DFT results

When V4Co5Pd (#8) is calculated with PBEsol, the mean density of states in a window of roughly ±0.4 eV centred on EF is 1.238 states/eV per atom, the spin polarization ratio near the Fermi energy is -0.56 %, the max. atomic spin moment ms is 0.136 Bohr magnetons and the energy relative to the composition-weighted average of V2Co3 and V2Pd3 in their Cmcm forms is 38.24 meV atom⁻¹.